{"formula": "interstitial B atom beneath the Al(111) surface", "case": "B coverage of 2.0 atoms/nm², most favorable site at most 2.15 Å beneath the surface", "xc": "RPBE on rescaled rev-vdW-DF2 geometries", "remark": "the same calculation in rev-vdW-DF2 missed its lab check on pure metals; reference state: a whole plane shifted sideways, so it may depend on the slab's size", "relative energy (on-surface boron taken as zero) [eV]": -0.17}